compound	space group	case	theory	result
RbMgCuTe2	I-4m2	+1% [110] uniaxial strain	hybrid DFT (HSE06)	average lateral strain -0.324 %
K2NaYCl6	R-3	-3% (0001) biaxial strain	hybrid DFT (HSE06)	volume per atom 28.9 Å³/atom